intermetallic ReRhPt (Pnma)
functional: LDA
theoretical bandgap energy: 0.0 eV

mercury tin fluoride (HgSnF$_6$) (R$\bar{3}$)
functional: HSE06
theoretical bandgap energy: 4.5 eV

Cu2CdGeS4 (P-42c)
functional: HSE06
theoretical bandgap energy: 1.6 eV
lab value: Cu2CdGeS4 (orthorhombic, Pmn21): band gap = 2.05 eV

potassium nitrite (Cm)
functional: DD-r2SCANH
theoretical bandgap energy: 8.2 eV

Ba2AgPS (P63/mmc)
functional: BEEF-vdW
theoretical bandgap energy: 0.7 eV

intermetallic CoRh$_2$Sn$_3$ (Amm2)
functional: r2SCAN
theoretical bandgap energy: 0.0 eV

hexagonal Na3Sb (P63/mmc)
functional: G0W0 with spin-orbit coupling
theoretical bandgap energy: 1.3 eV
lab value: band gap = 1.1 eV (α)

InSCl (Pmmn)
functional: HSE06
theoretical bandgap energy: 2.6 eV